We ran DFT-HSE06 on AgZn2I5 [P1] (at 3 GPa) and found that its computed VBM–CBM gap is 3.18 eV.